DFT results

Task: estimate the r²SCAN result for tetragonal CsKMgSe2 (space group #115).
Answer: elastic constant C33 47.85 GPa, elastic constant C44 6.58 GPa, Poisson's ratio (Hill average) 0.351, longitudinal speed of sound in a polycrystal 3.303 km/s, transverse speed of sound in a polycrystal 1.583 km/s and elastic Debye temperature 163.2 K